Simulation summary

compound & symmetry & case & method & remark & result & lab value \\
\hline
Sc$_{3}$TaSn$_{2}$ & P-3m1 & - & PET-OMAD-S (machine-learned potential) & - & stiffness matrix element C44 38.59 GPa; VRH Poisson's ratio 0.294; polycrystalline longitudinal elastic wave velocity v$_{l}$ 4.449 km s⁻¹; v$_{t}$ (polycrystal) 2.402 km s⁻¹; Debye temperature (elastic) 292.0 K & - \\
RbZnInCl6 & P312 & - & DFT-LDA & doubtful: it includes the strain energy of another functional's geometry & E$_{form}$ -1.50 eV atom⁻¹ & - \\
K$_{2}$AgAuCl$_{5}$F & Fmm2 & - & PBEsol+D3 & - & E$_{form}$ -1.28 eV atom⁻¹ & - \\
Ba2SrCl6 & P-62m & on the lattice of Ba2SrBr6 & DFT (r2SCAN) & - & mean distance to the closest neighbouring atom 3.287 Å; mean radius of the first coordination shell around the chlorine site 3.619 Å & - \\
Cr$_{3}$Rh$_{13}$ & Amm2 & - & DFT (r2SCAN) & doubtful & electronic density of states near the Fermi level (within about 0.4 eV) 1.098 states/eV per atom; degree of spin polarisation around E$_{F}$ 14.70 %; max. atomic spin moment m$_{s}$ 2.808 Bohr magnetons & - \\
Ti$_{2}$Co$_{4}$Al$_{3}$ & P-3m1 & - & hybrid DFT (HSE06) & - & electronic density of states near the Fermi level (within about 0.2 eV) 0.207 states/eV per atom; degree of spin polarisation around E$_{F}$ 98.20 %; max. atomic spin moment m$_{s}$ 1.693 Bohr magnetons & - \\
Mg$_{3}$HgZnS$_{5}$ & R3m & - & SCAN & doubtful: it includes the strain energy of another functional's geometry & E$_{form}$ -1.21 eV atom⁻¹ & - \\
cobalt digermanide (CoGe$_{2}$) & P4$_{2}$/mnm & +1% biaxial strain in the (001) plane & hybrid DFT (HSE06) & - & computed E$_{gap}$ 0.00 eV & unstrained CoGe2 (phase not stated): band gap = 0 eV (metallic, no gap) \\
Mn$_{3}$Cu$_{2}$IrSi$_{6}$ & C2/m & - & r2SCAN-L & - & E$_{form}$ 0.01 eV atom⁻¹ & - \\
PbO2 & I41/amd & - & DFT (PBEsol) & - & E$_{form}$ -0.86 eV atom⁻¹ & PbO2 (plattnerite, P42/mnm): formation enthalpy = -277.4 kJ/mol (298.15 K) \\
MnFe$_{3}$N$_{4}$ & P-43m & - & hybrid DFT (HSE06) & - & computed E$_{gap}$ 0.00 eV & - \\
Ru$_{4}$SiGe & Pmn2$_{1}$ & - & DFT (PBEsol) & - & electronic density of states near the Fermi level (within about 0.4 eV) 0.827 states/eV per atom & - \\
Ga$_{2}$TeSe & P6$_{3}$mc & - & MACE-MPA-0+D3(BJ) (machine-learned potential) & - & V/N 27.1 Å3/atom & - \\
Rb$_{2}$PtC$_{6}$N$_{6}$ & P-31m & on the lattice of K2PtC6N6 & DFT (r2SCAN) & - & m$_{e}$* 5.36 mₑ & - \\
PbGe$_{4}$SiN$_{8}$ & I-4 & - & DFT-LDA & - & computed smallest direct gap 1.268 eV & - \\
AgHBr$_{2}$ & I4/mcm & - & DFT-LDA & - & E$_{form}$ -0.43 eV atom⁻¹ & - \\
Sc5PtAg4 & P4/mmm & - & PET-OMat-S (machine-learned potential) & - & E$_{form}$ -0.48 eV atom⁻¹ & - \\
Co4Ga3Sn & P4/mmm & +0.75% uniaxial strain along [100] & DFT (r2SCAN) & - & V/N 12.4 Å3/atom & - \\
NbMoWReSe$_{8}$ & Pmm2 & +1.5% biaxial strain in the (010) plane, other dimensions held & r2SCAN+D3(BJ) & - & electronic density of states near the Fermi level (within about 0.4 eV) 0.389 states/eV per atom; elastic strain energy 5.849 meV per atom; half-trace of the in-plane stress tensor (compression negative) 3.014 GPa & - \\
TaW$_{3}$C$_{2}$N$_{2}$ & Cm & - & PET-MAD-S 1.6 (machine-learned potential) & without LO-TO splitting & highest optical phonon frequency at Γ 587 1/cm & - \\
PtCu$_{3}$ & Pm-3m & -3% uniaxial strain along [110] & rVV10 & - & V/N 13.1 Å3/atom & - \\
In4NPSb2 & R3m & +3% biaxial strain in the (0001) plane & DFT (PBEsol) & - & electronic density of states near the Fermi level (within about 0.2 eV) 0.137 states/eV per atom; elastic strain energy 12.08 meV per atom; half-trace of the in-plane stress tensor (compression negative) 2.409 GPa & - \\
lanthanum lutetium oxide (LaLuO$_{3}$) & P3m1 & +1.5% uniaxial strain along [11-20], other dimensions held & DFT (PBEsol) & - & elastic strain energy 1.949 meV per atom; uniaxial stress σ (positive in tension) 3.260 GPa & - \\
Ba$_{3}$CaGe$_{2}$O$_{9}$ & P-3m1 & - & DFT (r2SCAN) & - & E$_{form}$ -2.41 eV atom⁻¹ & - \\
MnN$_{2}$Se$_{2}$ & P-3m1 & +3% biaxial strain in the (0001) plane & r2SCAN+rVV10 & - & ε$_{zz}$ (z normal to the (0001) plane) -1.817 % & - \\
RbIr$_{3}$O$_{6}$ & C2/m & - & DFT-LDA & - & electronic density of states near the Fermi level (within about 0.2 eV) 0.725 states/eV per atom & - \\
Pb$_{5}$SnS$_{3}$Te$_{3}$ & P3m1 & - & PET-OMAD-S (machine-learned potential) & - & V/N 29.0 Å3/atom & - \\
Sc$_{3}$In$_{2}$N$_{5}$ & Immm & - & DFT (PBEsol) & - & hole effective mass (harmonic mean over directions) 0.530 mₑ; Hill-averaged shear modulus G$_{H}$ 125.1 GPa; isotropic Young's modulus in the Voigt–Reuss–Hill (VRH) scheme 309.9 GPa; VRH Poisson's ratio 0.238; polycrystalline longitudinal elastic wave velocity v$_{l}$ 7.695 km s⁻¹ & - \\
In$_{2}$Cu$_{2}$Hf$_{2}$Se$_{5}$S & Pm & - & DFT (PBEsol) & - & V/N 22.8 Å3/atom & - \\
Fe3Al & Fm-3m & - & DFT (r2SCAN) & - & electronic density of states near the Fermi level (within about 0.2 eV) 0.945 states/eV per atom; average band velocity magnitude at E$_{F}$ 3.041 10⁵ m/s; degree of spin polarisation around E$_{F}$ -64.77 %; max. atomic spin moment m$_{s}$ 2.666 Bohr magnetons & ordered moment = 2.14 μB (ordered bcc, for Fe, Fe site with eight Fe neighbours) \\
NiAuSn$_{6}$ & R-3 & - & DFT (PBEsol) & - & lowest optical phonon frequency at Γ (imaginary shown as negative) 34.18 1/cm & - \\
Tl$_{2}$AsBi & I-42d & - & DFT (r2SCAN) & - & mass density 8.071 g/cm^3; mean distance to the closest neighbouring atom 2.795 Å; unit-cell edge length a 6.607 Å; lattice parameter c 13.06 Å; ⟨d⟩ from the Tl site to its 4 NNs 2.855 Å & - \\